interstitial H in amorphous In-Ga-Mg oxide (In:Ga:Mg = 1:1:1), 154-atom sample no. 5 | r²SCAN + transition-state theory (remark: a learned potential made the glass; the activation energy is too high, to judge by measurements on In-Ga-Zn oxides) | E_a(D) of the defect (q = +1, 100–400 °C) 1.81 eV | log10 of the diffusion prefactor in cm²/s (charge +1, 100 to 400 °C) 0.1